First-principles data

crystal  system  functional  remark  result
wurtzite ZnO with a Mg cation site fraction of 25% and every dopant column along c fully occupied  monodomain state, Zn36Mg12O48 cell at its equilibrium lattice parameters  DFT-LDA  not checked against measurements  elastic constant C11 215 GPa; elastic constant C12 131 GPa; elastic constant C13 116 GPa; elastic constant C33 216 GPa; elastic constant C44 41 GPa
wurtzite GaN with Ca on 33.3% of the cation sites and Ta on 16.7% of the cation sites  stress-free, one quasi-random Ga24Ca16Ta8N48 cell, single domain  r2SCAN meta-GGA  not checked against measurements  elastic constant C11 153 GPa; elastic constant C12 79 GPa; elastic constant C13 68 GPa; elastic constant C33 102 GPa; elastic constant C44 45 GPa
La-substituted polar orthorhombic HfO2 with La on 6.25% of cation sites and 1.56% of the O sites vacant to compensate it  Hf30La2O63 SQS (one configuration), (001) film, in-plane strain +1% biaxial, single domain, long axis labelled 1, polarization axis labelled 3 with its sense taken from the fluorite parent  DFT-LDA  not checked against measurements  elastic constant C11 350 GPa; elastic constant C22 372 GPa; elastic constant C33 359 GPa; elastic constant C23 125 GPa; elastic constant C13 113 GPa; elastic constant C12 132 GPa
wurtzite-type GaN with erbium substituted on 25% of the cation sites  unstressed single-domain crystal, disorder represented by a single Ga36Er12N48 quasirandom cell  GGA-PBEsol  not checked against measurements  elastic constant C11 255 GPa; elastic constant C12 127 GPa; elastic constant C13 113 GPa; elastic constant C33 239 GPa; elastic constant C44 68 GPa
La-substituted polar orthorhombic Hf0.5Zr0.5O2 with La on 6.25% of cation sites, having compensating vacancies on 1.56% and uncompensated vacancies on 1.56% of its O sites  0 GPa, Hf15Zr15La2O62 quasirandom supercell, single configuration, single domain, 1-axis on the long axis, 3-axis on the polarization vector as defined from cubic fluorite  r2SCAN meta-GGA  not checked against measurements  elastic constant C11 335 GPa; elastic constant C22 360 GPa; elastic constant C33 359 GPa; elastic constant C23 119 GPa; elastic constant C13 101 GPa; elastic constant C12 129 GPa
Be-Ti co-doped wurtzite AlN with 25% Be and 25% Ti on the cation sites  unstressed single-domain crystal, disorder represented by a single Al24Be12Ti12N48 quasirandom cell  r2SCAN meta-GGA  not checked against measurements; linear only in small strains  elastic constant C11 316 GPa; elastic constant C12 137 GPa; elastic constant C13 116 GPa; elastic constant C33 192 GPa; elastic constant C44 113 GPa
wurtzite-type GaN with scandium substituted on 8.33% of the cation sites  unstressed single-domain crystal, disorder represented by a single Ga44Sc4N48 quasirandom cell  r2SCAN meta-GGA  not checked against measurements  elastic constant C11 336 GPa; elastic constant C12 134 GPa; elastic constant C13 105 GPa; elastic constant C33 350 GPa; elastic constant C44 91 GPa
wurtzite-type GaN with dysprosium substituted on 8.33% of the cation sites  unstressed single-domain crystal, disorder represented by a single Ga44Dy4N48 quasirandom cell  HSE06 hybrid DFT  not checked against measurements  elastic constant C11 325 GPa; elastic constant C12 132 GPa; elastic constant C13 107 GPa; elastic constant C33 334 GPa; elastic constant C44 90 GPa
cation-deficient wurtzite Zn0.67Mg0.33O with 4.17% of cation sites vacant to compensate Sn on 4.17% of cation sites  unstressed single-domain crystal, disorder represented by a single Zn28Mg16Sn2O48 quasirandom cell  GGA-PBEsol  not checked against measurements  elastic constant C11 174 GPa; elastic constant C12 104 GPa; elastic constant C13 85 GPa; elastic constant C33 89 GPa; elastic constant C44 42 GPa
oxygen-deficient ferroelectric o-phase ZrO2 (Pca2_1), uncompensated, O-site vacancy fraction 1.56%  cell and ions relaxed to zero stress, Zr32O63 cell, single-domain state, 1 along the long axis, 3 along P measured from the fluorite phase  GGA-PBEsol  not checked against measurements  elastic constant C11 365 GPa; elastic constant C22 367 GPa; elastic constant C33 345 GPa; elastic constant C23 121 GPa; elastic constant C13 112 GPa; elastic constant C12 147 GPa
hexagonal wurtzite AlN with a cation-site Be fraction of 8.33% and an anion-site O fraction of 8.33%  unstressed single-domain crystal, disorder represented by a single Al44Be4N44O4 quasirandom cell  r2SCAN meta-GGA  not checked against measurements  elastic constant C11 368 GPa; elastic constant C12 119 GPa; elastic constant C13 97 GPa; elastic constant C33 373 GPa; elastic constant C44 118 GPa
Mg-substituted polar orthorhombic HfO2 with Mg on 6.25% of cation sites and 3.12% of the O sites vacant to compensate it  Hf30Mg2O62 SQS (one configuration), (111) film, in-plane strain +2% biaxial, single domain, long axis labelled 1, polarization axis labelled 3 with its sense taken from the fluorite parent  DFT-LDA  not checked against measurements  elastic constant C11 326 GPa; elastic constant C22 379 GPa; elastic constant C33 386 GPa; elastic constant C23 125 GPa; elastic constant C13 100 GPa; elastic constant C12 125 GPa